Computed values

At the MACE-MPA-0+D3(BJ) (machine-learned potential) level, MgSn2O5 in Cmcm (+2% uniaxial strain along [010], other dimensions held) shows a strain energy of 4.041 meV atom⁻¹ and a σ (uniaxial, tension positive) of 4.834 GPa.

According to PET-OMat-S (machine-learned potential), trigonal Cd2MgSeTe2 in P3m1 (ε = -2.4% along [1-100], all other strain components zero) has a strain energy of 3.703 meV atom⁻¹ and a σ (uniaxial, tension positive) of -1.494 GPa.

At the WC level, monoclinic strontium zinc tungstate in P2_1/c ((001) in-plane biaxial strain of +1.5%, no out-of-plane cell relaxation) shows a strain energy of 5.656 meV atom⁻¹ and an average in-plane normal stress (+ tensile, − compressive) of 4.607 GPa.

At the PET-OMat-S (machine-learned potential) level, BaSrTi2O6 in P4/mmm (+0.75% biaxial strain in the (100) plane) shows a strain energy of 1.384 meV atom⁻¹ and an average in-plane normal stress (+ tensile, − compressive) of 2.296 GPa.

At the MEAM (force field) level, orthorhombic Ni3Co3Fe2 in Pmmm (biaxially strained by +3% in the (001) plane) shows a strain energy of 16.11 meV atom⁻¹ and an average in-plane normal stress (+ tensile, − compressive) of 7.171 GPa.

According to DFT-PBEsol, GeSi2O6 in C222 (+1% biaxial strain in the (100) plane) has a strain energy of 1.337 meV atom⁻¹ and an average in-plane normal stress (+ tensile, − compressive) of 1.663 GPa.

According to DFT-PBE, a free-standing 2D crystal of ZrHfS4 (uniaxial Δa/a_0 = +3.6%, with a the shortest lattice vector) has a strain energy of 10.96 meV atom⁻¹ and a uniaxial stress (tension positive) of 2.446 N/m.

At the PET-OMat-S (machine-learned potential) level, Pd3IrPt2Ge3 in Pm (+3% biaxial strain in the (010) plane) shows a strain energy of 11.06 meV atom⁻¹ and an average in-plane normal stress (+ tensile, − compressive) of 3.147 GPa.

At the DFT-PBE level, cubic barium zirconate (ε = +1% along [111], all other strain components zero) shows a strain energy of 1.077 meV atom⁻¹ and a σ (uniaxial, tension positive) of 2.566 GPa.

According to DFT-r2SCAN, cubic perovskite NbSrO3 (ε = -1.5% along [110], all other strain components zero) has a strain energy of 2.742 meV atom⁻¹ and a σ (uniaxial, tension positive) of -4.594 GPa.

According to DFT-PBEsol, tetragonal InBSb2 in P-4m2 (-1.5% strain applied along the [001] axis) has a strain energy of 1.408 meV atom⁻¹ and a σ (uniaxial, tension positive) of -1.137 GPa.

According to PET-OMAD-S (machine-learned potential), Ru4GeSi3 in R3 (-1% biaxial strain in the (0001) plane) has a strain energy of 3.162 meV atom⁻¹ and an average in-plane normal stress (+ tensile, − compressive) of -3.919 GPa.